{"compound": "Nd2USe5", "space_group": "Pnma", "method": "r2SCAN+rVV10", "average Bader charge of Nd [e]": 1.88, "average Bader charge of U [e]": 1.98, "average Bader charge of Se [e]": -1.15}